DFT results

When MgMnZn4 [F-43m] is calculated with r2SCAN meta-GGA, the mean Bader charge (Mg) is 1.59 e, the mean Bader charge (Mn) is 0.34 e and the mean Bader charge (Zn) is -0.48 e.
When TiGe2F8 [C2/m, No. 12] is calculated with r2SCAN+U+rVV10, the field gradient Vzz (Ti) is 1.06 ×10²¹ V/m², the field gradient's asymmetry (Ti) is 0.29, the quadrupole coupling size (Ti) is 6.33 MHz, the highest NQR line (Ti) is 1.34 MHz, the field gradient Vzz (Ge) is -20.2 ×10²¹ V/m² and the field gradient's asymmetry (Ge) is 0.05.